Calculated properties

When boron substituting for titanium in tetragonal perovskite barium titanate is calculated with HSE06 (remark: the perfect host is probably unstable at 0 K; this charge state isn't settled), the distance from the B atom to its nearest neighbour, O (charge +1) is 1.38 Å and the displacement of the B atom from the lattice site (charge +1) is 0.96 Å.

When boron substituting for zirconium in zirconia (ZrO$_{2}$) (Pca2$_{1}$) is calculated with DD-RSH-CAM (remark: this charge state isn't settled), the distance from the B atom to its nearest neighbour, O (charge +3) is 1.34 Å and the displacement of the B atom from the lattice site (charge +3) is 1.24 Å.